First-principles data

TASK on r²SCAN geometries run on Ga-site-doped InGaZnO4 (R3m, W/(W + Ga) = 4 at.%, N_W = 4.9×10²⁰ cm⁻³), Ga–Zn layer-segregated crystal, periodically repeated neutral dopant, fixed undoped r2SCAN cell, 3m-symmetric site, no spin–orbit coupling (remark: the same calculation in HSE06 missed its lab check; another form is close in energy, and other methods may prefer it) finished: theoretical Δ(EC − EV) on doping for the host-like band edges = 0.006 eV
HSE06 on r²SCAN geometries run on heavily silicon-doped BP (F-43m, 2.7×10²¹ dopant atoms/cm³ on 6.25% of the phosphorus sites), periodic dopants in charge state q = 0, undoped lattice parameters from r2SCAN, w/o SOC (remark: this method missed its lab check) finished: theoretical Δ(EC − EV) on doping for the host-like band edges = -0.230 eV
LAK on r²SCAN geometries run on orthorhombic Pmc2₁ MgZnO2 with In at 1.3×10²¹ cm⁻³ on 6.25% of Mg sites, chemically ordered alloy, periodic neutral impurities, r2SCAN lattice of the undoped host, spin-orbit coupling neglected (remark: the same calculation in HSE06 missed its lab check) finished: theoretical Δ(EC − EV) on doping for the host-like band edges = -0.244 eV
LAK on r²SCAN geometries run on heavily doped InAs (F-43m) with 3.12% substitution of In by Y ([Y] = 5.6×10²⁰ cm⁻³), neutral dopants in a periodic supercell, lattice constants fixed at the undoped r2SCAN+rVV10 values, without SOC (remark: the same calculation in HSE06 missed its lab check) finished: theoretical Δ(EC − EV) on doping for the host-like band edges = 0.141 eV
HSE06 on r²SCAN geometries run on InSb (F-43m) with Mg on 3.12% of the In sites (4.5×10²⁰ cm⁻³), periodic array of neutral dopants, at the undoped r2SCAN+rVV10 lattice, no spin-orbit coupling (remark: this method missed its lab check) finished: theoretical Δ(EC − EV) on doping for the host-like band edges = 0.047 eV
TASK on r²SCAN geometries run on cubic SrTiO3 (Pm-3m) with Hf on 12.5% of the Ti sites (2.1×10²¹ cm⁻³), periodic array of neutral dopants, at the undoped r2SCAN lattice, no spin-orbit coupling (remark: the same calculation in HSE06 missed its lab check; forms that distort the whole host were lower) finished: theoretical Δ(EC − EV) on doping for the host-like band edges = 0.105 eV
LAK on r²SCAN geometries run on 4H-SiC (P63mc) with Te on 0.781% of the C sites (3.8×10²⁰ cm⁻³), periodic array of neutral dopants, site beside 4 Si (hexagonal), at the undoped r2SCAN lattice, site symmetry m, no spin-orbit coupling (remark: not checked against measurements; another form is close in energy, and other methods may prefer it; other states lie between the host-like edges) finished: theoretical Δ(EC − EV) on doping for the host-like band edges = -0.004 eV
HSE06 on r²SCAN geometries run on cubic BN (F-43m) doped with Se on 6.25% of the N sites (5.3×10²¹ cm⁻³), periodic dopants in charge state q = 0, undoped lattice parameters from r2SCAN, w/o SOC (remark: this method missed its lab check) finished: theoretical Δ(EC − EV) on doping for the host-like band edges = -0.883 eV
TASK on r²SCAN geometries run on MgZnO2 in space group Pmc2₁ with 3.12% Sb substitution on the Mg sublattice, 6.6×10²⁰ cm⁻³, chemically ordered alloy, periodic neutral impurities, r2SCAN lattice of the undoped host, spin-orbit coupling neglected (remark: the same calculation in HSE06 missed its lab check) finished: theoretical Δ(EC − EV) on doping for the host-like band edges = 0.073 eV
TASK on r²SCAN+rVV10 geometries run on γ-InSe in space group R3m with As on 6.25% of its Se sites, N(As) = 1.1×10²¹ cm⁻³, bulk layered crystal, periodic neutral dopants, site beside 3 In (lower half of its layer, along z), undoped r2SCAN+rVV10 lattice, site symmetry 3m, no SOC (remark: the same calculation in HSE06 missed its lab check; another form is close in energy, and other methods may prefer it) finished: theoretical Δ(EC − EV) on doping for the host-like band edges = -0.184 eV
HSE06 on r²SCAN geometries run on cubic ZnS (F-43m) with Cl on 6.25% of the S sites (1.6×10²¹ cm⁻³), periodic array of neutral dopants, at the undoped r2SCAN lattice, no spin-orbit coupling (remark: this method missed its lab check) finished: theoretical Δ(EC − EV) on doping for the host-like band edges = -0.160 eV
TASK on r²SCAN geometries run on Se-substituted AlN (P63mc, N-site dopant fraction 1.39%, dopant density 6.7×10²⁰ cm⁻³), periodic neutral dopants, r2SCAN lattice of the undoped material, dopant site symmetry m, SOC not included (remark: not checked against measurements; other states lie between the host-like edges) finished: theoretical Δ(EC − EV) on doping for the host-like band edges = -0.017 eV
LAK on r²SCAN geometries run on Zn2SnO4 (P4122):Ti_Sn 12.5%, 1.5×10²¹ cm⁻³, periodic dopants in charge state q = 0, undoped lattice parameters from r2SCAN, w/o SOC (remark: the same calculation in HSE06 missed its lab check; other states lie between the host-like edges) finished: theoretical Δ(EC − EV) on doping for the host-like band edges = 0.161 eV